DFT results

[r²SCAN] Fe2CoNi in P4/mmm: magnetic moment = 2.2 μB per atom
[HSE06] Dy2O2S in P-3m1, temperature: 300: largest principal value of the lattice thermal conductivity tensor at 300 K (HSE06, phonon BTE) = 16.32 W/mK, κ_L,avg (300 K, isotopically pure, BTE, HSE06) = 14.61 W/mK, four-phonon scattering fraction for heat-carrying phonons at 300 K (BTE, HSE06) = 4.0 %, cutoff MFP giving half of the total lattice thermal conductivity at 300 K by the BTE with the HSE06 hybrid functional = 55.7 nm, lattice contribution to the a-axis thermal conductivity at 300 K (HSE06 + BTE) = 16.32 W/mK, lattice thermal conductivity along the b axis at 300 K from the Boltzmann transport equation with HSE06 = 16.32 W/mK
[PBEsol] Ti3BeB5 in P-62m, No. 189: electron-phonon resistivity at 300 K = 8 μΩ-cm
[r²SCAN] VBO4 in I-4, No. 82: frequency of the most intense Raman mode above 50 cm⁻¹ = 1066 cm^-1, Raman efficiency of the most intense line above 50 cm⁻¹ = 582.9 10⁻⁹ per cm and steradian, combined scattering efficiency of all Raman peaks above 50 cm⁻¹ (longitudinal optical phonons omitted) = 1153.0 10⁻⁹ per cm and steradian, area fraction of the strongest peak in the Raman spectrum = 51 %, highest Γ-point phonon frequency without LO–TO splitting = 1066 cm^-1
[r²SCAN] Sn4GeSbI in F222, No. 22: magnetic moment = 0.0 μB per atom
[r²SCAN] YZr2N3 in P4/mmm, No. 123, (001)-oriented surface: surface energy per unit area = 1.0 J/m2
[r²SCAN+rVV10] PtTe4 in P4/m: E_f = -0.1 eV/atom
[r²SCAN] Al2Si2O7 in C2/c, temperature: 300: maximum directional lattice thermal conductivity at 300 K from the Boltzmann transport equation with r2SCAN = 23.62 W/mK, isotropic average of the lattice thermal conductivity tensor at 300 K without isotopic disorder (phonon Boltzmann equation, r2SCAN meta-GGA) = 21.39 W/mK, Γ_4ph/Γ_total of heat-carrying phonons at 300 K (r2SCAN, BTE) = 6.9 %, phonon MFP at 50% of cumulative κ_L at 300 K from the Boltzmann transport equation with r2SCAN = 131.6 nm, r2SCAN-BTE κ_l ∥ a at 300 K = 20.53 W/mK, phonon thermal conductivity along b at 300 K from r²SCAN Boltzmann transport calculations = 19.86 W/mK